Computed values

Compound	Space group	Case	Functional	Deformation potential E$_{def}$ of the valence band [eV]
BeAl2S4	I-4	temperature: 600, bands: hse06, carriers: holes, doping: 19	strained cells' levels (r²SCAN, without spin-orbit coupling)	1.3